DFT results

[ωB97M(2)//PBE0-D3(BJ)] gas-phase reaction In(NHMe)3 → InH(NHMe)2 + HN=CH2 (remark: not checked against measurements): enthalpy of reaction at 298 K = 94.7 kJ/mol
[PBEsol on HSE06 geometries] monoclinic HfO2 [P21/c], interstitial H, charge 0, spin 1/2, about C1 symmetry, nucleus: O with 3 Hf at 2.04 to 2.14 Å and 1 H at 2.20 Å, 2.2 Å from the atom with the most spin (remark: this charge is never the stable one): ¹⁷O isotropic hyperfine coupling constant = -14.4 MHz, ¹⁷O dipolar hyperfine coupling T (A∥ = a_iso + 2T) = -11.0 MHz, local spin population from Voronoi analysis = 0.069 electrons
[r2SCAN+rVV10] (0001) surface of fluorinated α-Al2O3, 15.3 F atoms/nm², ligand transfer F* + HCl → Cl* + HF, which hands Cl to a top Al atom (originally bonded to 3 O and 3 F), simulation cell with a 1.37 nm² cross-section parallel to the surface: ΔE_ZPE for the barrier measured from the adsorbed state = 0.06 eV, zero-point vibrational energy correction to the TS energy, with separated reactants as the zero of energy = 0.08 eV, zero-point energy change upon adsorption prior to reaction = 0.03 eV, difference in zero-point vibrational energy between the separated products and the separated reactants = 0.03 eV
[PBE0-D3(BJ)//ωB97X-D3(BJ)] the gas-phase reaction MoO2Br2 + SiCl(OSiH3)3 → MoO(OSi(OSiH3)3)Br2Cl, second reactant: a molecular model of a chloride; surface modeled: silica (remark: not checked against measurements; another of the model's groups binds in the highest saddle, which may lie too low): enthalpy of the singlet transition state relative to the separated reactants at 298 K = 63.7 kJ/mol
[optB88-vdW//r2SCAN+rVV10] methylated amorphous SiO2 with 2.8 Si-CH3/nm² and 1.4 OH/nm² (model of SiOCH), reaction O-H* + HfCpCl3 → O-Hf(C5H5)Cl2* + HCl (HfCpCl3 = trichloro(cyclopentadienyl)hafnium), cell footprint 1.45 nm² (remark: r2SCAN+rVV10 missed its lab check on barriers; one patch of a glass that a learned potential made; the slab may have a lower form): ETS − EIS, with the adsorbed state as initial state (IS) = 0.42 eV, transition-state energy referenced to the reactants at infinite separation = -0.45 eV
[HSE06 + Boltzmann transport with a constant mean free path] orthorhombic SrCd2 intermetallic [Imma], r2SCAN-optimized geometry with lattice parameters a < b < c (remark: the same calculation in r2SCAN missed its lab check): ordinary low-field Hall coefficient RH for B ∥ a at 295 K (negative for electrons) = -2.33 ×10⁻¹⁰ m³/C, normal Hall coefficient at 295 K (low field along b, negative for n-type conduction) = 1.64 ×10⁻¹⁰ m³/C, ordinary weak-field Hall coefficient at 295 K with the field along the c axis (negative for electron-like carriers) = 1.17 ×10⁻¹⁰ m³/C, ordinary RH at 295 K (low-field limit, directional average, negative if electron-like) = 0.161 ×10⁻¹⁰ m³/C
[HISS] an O vacancy in amorphous In-Ga-Zn oxide (In:Ga:Zn = 5:1:6), 162-atom sample no. 2 (remark: a learned potential made the glass; not checked against measurements; corrected for the glass's own relaxation): activation energy for long-range migration out of the deepest trap site, charge +2 = 1.66 eV
[B3LYP-D4/C-PCM] third transition state in the aqueous cleavage of the Si-O bond of Si(OSiH3)2F-OSiH3 (a cluster model of SiO2) by water (helped by NH3), 3 further explicit waters, etchant at 1 mol/L, associative path; at this point: Si-O breaks and H transfer: d(Si–O) for the bond to the leaving group = 2.290 Å, magnitude of the imaginary vibrational frequency = 123 cm-1
[ωB97M-V/SMD//B3LYP-D4 with 12 explicit outer waters plus a DLPNO-CCSD(T) correction found without them] acid dissociation equilibrium [Ga(NH2OH)(H2O)5]³⁺ ⇌ [Ga(NH2OH)(OH)(H2O)4]²⁺ + H⁺ in water, ligand, in any protonation state: hydroxylamine (remark: the same calculation in ωB97M-V/SMD missed its lab check; the method's mean absolute error on like measurements is 1.9 log units): acid dissociation exponent at 25 °C = 0.8
[r2SCAN+rVV10] free-standing ZrO2 slab (parent phase: tetragonal P42/nmc, orientation: (110), cation layers: 6), indices referred to a 3.6 × 3.6 × 5.2 Å cell, 2 O adsorbed as peroxide per 26 Å² surface cell on each side (remark: not checked against measurements): mean bond length of peroxide O bound to 2 cations (at the surface) = 2.32 Å, mean Bader charge of peroxide O bound to 2 cations (at the surface) = -0.69 e
[HSE06 on r2SCAN geometries] amorphous In-Ga oxide (In:Ga = 3:1), In atom (bonded to 6 O; 3.01 Å from the defect) at an O vacancy holding one H (charge -1; as H on metal; the missing O was bonded to 4 In; nearest metals Ga at 1.6 Å, In at 2.2 Å, In at 2.3 Å, In at 2.6 Å and In at 3.7 Å) (remark: such values missed their lab check, which had only other elements; a learned potential made the glass; it may ionize in a larger cell; metals trap two of the electrons, and in HSE06 such forms are almost never as stable as charge +1): indium-115 quadrupolar coupling C_Q = 231 MHz
[HSE06 ΔSCF] bilayer of a-HfO2 on top of a-InGa3Zn2O8, In atom (bonded to 5 O at 2.06 to 2.22 Å; 2.2 Å from the defect's centre; 1.0 Å into the amorphous InGa3Zn2O8 from the interface) at an O vacancy (charge +2; 2.5 Å into the amorphous InGa3Zn2O8 from the interface) in a stack (remark: atoms' shifts narrowly missed their lab check; one small model of the interface; includes a wider rearrangement of the stack): In 3d BE shift (reference: mean peak position inside the amorphous InGa3Zn2O8, defect absent) = 0.54 eV
[r2SCAN + defect scattering theory] cubic gold (Au) [Fm-3m], chlorine substitutional: Δρ0/c in the dilute limit = 7.60 μΩ cm per at.%
[r2SCAN+rVV10//rev-vdW-DF2] Cu(P(CH3)3) adsorbed on Al-terminated θ-CuAl2(001) precovered with 10.9 Al per nm², 1.46 nm² cell (remark: the same calculation in rev-vdW-DF2 missed its lab check on clean surfaces): E_form using solid Cu and CH4, PH3 and H2 gases as references = -0.41 eV, change in adsorption energy relative to the clean surface (positive = weaker binding) = -0.50 eV
[rev-vdW-DF2] clean W(110), ordered monolayer of the carboxylic acid C3H6O2 (R-COOH → RCOO* + ½ H2, R = ethyl), Γ = 3.54 molecules nm⁻², 1/cell (remark: this kind of calculation missed its lab check; a carboxylate has bent over, and binds through its carbon too): film thickness from the topmost atom of the uncoated substrate to the topmost atom of the monolayer, ignoring hydrogen = 3.4 Å
[RPBE-D3//r2SCAN+rVV10] Pt(MeCp)Me3 adsorbed on hydroxylated wurtzite ZnO(10-10), with 3.0 terminal OH, 3.0 bridging OH and 3.0 H2O per nm², adsorbed as the whole molecule, 0.75 per square nanometre (remark: not checked against measurements): E_slab+ads − E_slab − E_ads,free = -0.70 eV
[ωB97M-V//PBE0-D3(BJ)] the gas-phase reaction SnH3(hmds) → SnH3 + hmds, hmds: bis(trimethylsilyl)amido (remark: not checked against measurements): bond dissociation energy at 298 K (as an enthalpy) = 335.3 kJ/mol, ΔGr at 298 K and 1 bar = 279 kJ/mol, ΔGr at 500 K and 1 bar = 240 kJ/mol, ΔGr at 700 K and 1 bar = 203 kJ/mol
[HISS] SiO2 on fully strained Si0.5Ge0.5(001) (a∥ = a_Si), Si dangling bond (backed by two Si and one Ge, a centre of the Pb family) near the interface, 0.9 Å into the Si0.5Ge0.5 from interface 1, total charge 0, reaction: Si• + H2 → Si-H + H (remark: one path at one site in one model; the released atom ends up bonded, not free; the same calculation in HSE06 missed its lab check): relative energy of the transition state (zero: separated neutral dangling bond and H2 gas molecule) = 1.16 eV, reaction energy for infinitely separated reactants and products = 1.03 eV
[LC-ωPBE-D3(BJ)/SMD//B3LYP-D4] breaking of the Ta-O bond in a cluster model of Ta2O5, TaO(OH)2-OTaO(OH)2, on reaction with H3PO4 in the aqueous phase, 1 M etchant, 3 more waters treated explicitly, bond from the metal to the incoming group forms first (remark: this method missed its lab check; includes the metal's uptake of water; the metal may hold too few waters; forms with a further bridge, which can be much lower, were left out): ΔGRC relative to isolated reactants (T = 25 °C) = -81.7 kJ/mol, G(TS1) − G(separated reactants) for Ta–O formation at 25 °C = -65.6 kJ/mol, ΔG for forming the first intermediate, with the bond unbroken and a new non-water ligand on the metal, from the separate reactants at 25 °C = -108.0 kJ/mol, Gibbs free energy of TS2 (2 H transfers) relative to the separated reactants at 25 °C = -78.8 kJ/mol, G(INT2) − G(separated reactants) at 25 °C (bond intact, new non-aqua ligand on the metal) = -111.3 kJ/mol, free energy of the third transition state (Ta-O bond breaking) with respect to the isolated reactants at 25 °C = -63.4 kJ/mol
[PBE0-D3(BJ) on r2SCAN+rVV10 geometries] fluorinated silicate glass (SiOF) containing 7 at.% F (Si36F8O68 cell), reaction Si-F + HCl → Si-Cl + HF of one molecule with one Si-F bond, at one 1.58 Å Si–F bond selected for a low product energy, attacked Si coordinated by 1 F and 3 O, leaving F by 1 Si (remark: the glass is a bond-switching model): calculated gamma-point energy gap of the simulation cell before exposure to the molecule = 8.45 eV, calculated cell bandgap at the Γ point with the molecule adjacent, prior to reaction = 7.86 eV, calculated supercell bandgap at the Γ point in the transition state = 8.32 eV, calculated product-state energy gap of the cell at the Gamma point = 8.42 eV
[optB88-vdW//r2SCAN+rVV10] amorphous TiO2 with 4.1 OH per nm², HfCl4 adsorbed on a full inhibitor layer of bis(dimethylamino)dimethylsilane (bound by SiMe2(NMe2)2 + H* → SiC4H12N* + C2H7N; 2.0 per nm²), less one molecule per cell,, 1.46 nm² cell (remark: not checked against measurements; includes a rearrangement of the surface; one patch of a glass that a learned potential made): molecular E_ads, negative for exothermic adsorption = -1.81 eV
[optB88-vdW//rev-vdW-DF2] the reaction CH3CCH* → CH2CCH* + H* on Al/Ir-terminated IrAl(110) (remark: not checked against measurements): reaction energy with each species adsorbed separately = 0.13 eV
[transition-state theory on r2SCAN+rVV10] one He atom on free-standing graphene with a Stone-Wales defect (remark: not checked against measurements; rough, by a factor of ten or more; no tunnelling): base-10 logarithm of the membrane-crossing rate per opening in s⁻¹ from the gas phase at 1 bar and 25 °C = -87.9, log10(A/s⁻¹) for barrier crossing through the sheet, per pore, from the gas at 1 bar and 25 °C = 4.2, base-10 logarithm of the membrane-crossing rate per opening in s⁻¹ from the gas phase at 1 bar and 400 °C = -35.4, log10(A/s⁻¹) for barrier crossing through the sheet, per pore, from the gas at 1 bar and 400 °C = 5.4
[LAK on r2SCAN geometries] amorphous In-Ga mixed oxide with a molar In-to-Ga ratio of 1:1, In atom (neighbours O at 2.13, 2.19, 2.22, 2.23, 2.23 and 2.29 Å; nearest metal Ga at 3.09 Å; 4.83 Å from the defect) at an O vacancy (charge +1; the missing O was bonded to 1 In and 2 Ga; nearest metals Ga at 1.7 Å, Ga at 1.7 Å, In at 2.6 Å, In at 3.6 Å and In at 3.9 Å) (remark: not checked against measurements; a learned potential made the glass; the isotropic part lacks core polarization; this form is never the stable one in HSE06): isotropic hyperfine constant A_iso of ¹¹⁵In = 52.2 MHz, A_min(¹¹⁵In) (hyperfine principal value of smallest magnitude) = 50.2 MHz, A_mid(¹¹⁵In) (hyperfine principal value of intermediate magnitude) = 50.6 MHz, principal hyperfine parameter Aii of ¹¹⁵In (largest in magnitude) = 55.7 MHz
[PBE0-D3(BJ)//ωB97X-D3(BJ)] the gas-phase dissociation Ti(NH2)3(NMe2) → Ti(NH2)3 + NMe2 (remark: not checked against measurements): BDE at 0 K = 3.07 eV
[rev-vdW-DF2] β-Si3N4(0001) with 6.0 NH2 and 6.0 NH per nm², band of the symmetric N-H stretch of NH2 bonded to Si (2 modes per cell) at the reacting site after the step N-MoF5* + NH3 → N-MoF4(NH2)* + HF (earlier: MoF6 binds at N-H and loses F as HF; one surface proton had also moved), 1.5 nm² cell (remark: such values missed their lab check in r2SCAN+rVV10; the product may have lower forms): intensity-weighted average harmonic wavenumber = 3397 cm-1
[r2SCAN with HSE06 band edges] rhombohedral indium gallium zinc oxide (ZnInGaO4) [R3m], interstitial silver (remark: a lower state may be missing; less sure for a partly filled d or f shell; an unsure finite-size correction; the host's gap may be too narrow): ε(3+/2+) − Ev = 0.41 eV, Ec − ε(3+/2+) = 2.62 eV
[PBE0-D3(BJ)] gas-phase reaction RuF2 → RuF + F (remark: not checked against measurements; spin-orbit coupling is treated only roughly): bond dissociation energy at 298 K (as an enthalpy) = 512.8 kJ/mol, ΔS_rxn at 298 K and 1 bar = 129 J/(mol K)
[ωB97M-V//ωB97X-D3(BJ)] the gas-phase dissociation MoH2⁺ (rearranged) → MoH + H⁺ (remark: not checked against measurements): dissociation energy at 0 K = 8.90 eV
[HSE06 on r2SCAN geometries] cubic zinc telluride (ZnTe) [F-43m], (111) ISF, biaxially compressed by 2% in the plane, recurring with a period of 50 Å (remark: not checked against measurements): calculated Eg without the fault = 2.285 eV
[HSE06 ΔSCF on r2SCAN geometries] a-In–Ga–Zn–O with cation ratio In:Ga:Zn = 1:2:1, O atom (of a hydroxyl; neighbours Ga at 2.15 Å (which has 5 O), In at 2.19 Å (6 O), In at 2.27 Å (3 O); H at 0.969 Å; 0.97 Å from the defect) at interstitial H (charge -1; as a hydroxyl; nearest metals In at 2.6 Å, Ga at 2.6 Å, In at 2.6 Å, Ga at 2.9 Å and Ga at 3.3 Å) (remark: a learned potential made the glass; metals trap two of the electrons, and in HSE06 such forms are almost never as stable as charge +1; includes a lasting rearrangement of the glass; without the cell's charged background, about 0.2 eV higher per unit of positive charge): ΔEB(O 1s) with respect to the pristine-film O average = 1.46 eV
[r2SCAN ΔSCF on r2SCAN+rVV10 geometries] Mo(110), with half a layer of O in threefold hollows (2×1), surface Mo atom (bonded to 2 O and 10 Mo, and to S of the adsorbate; 1.1 Å below the adsorbate-free surface's top heavy atom) beside reacted EtSH (split into C2H5S (on Mo) and H (on Mo)), coverage 0.89 per nm² (remark: its lab check passed, but had no case like this; other products may be lower): BE(Mo 3d5/2) relative to the Fermi edge with single-line experimental calibration = 228.33 eV, Mo 3d5/2 chemical shift referenced to the substrate's own Mo 3d5/2 line = 0.44 eV, initial-state contribution to the substrate-referenced molybdenum 3d5/2 binding-energy shift = 0.54 eV, final-state relaxation term in BE(Mo 3d5/2) − BE(substrate Mo 3d5/2) = -0.10 eV